Crystal	Symmetry	System	Method	Atomic volume [Å3/atom]
Ba2Y2LiAg3	I4mm	-	SevenNet-l3i5 (machine-learned potential)	30.4
rhombohedral As3 Ga5 N2	R3m, rhombohedral	at 3 GPa	r2SCAN	17.4
tetragonal As2 Cu1 Ga3 Se2	P-4m2, tetragonal	at 1.5 GPa	PET-MAD-S 1.6 (machine-learned potential)	21.9
tetragonal Cu2 La1 Pt2	P4/mmm, tetragonal	-	MS2	18.2